First-principles data

Task: estimate the r²SCAN result for Hf4GaSiC2 (space group P-6m2).
Answer: average QTAIM atomic volume of Hf 13.2 Å3, average QTAIM atomic volume of Ga 23.6 Å3, average QTAIM atomic volume of Si 22.5 Å3 and average QTAIM atomic volume of C 13.8 Å3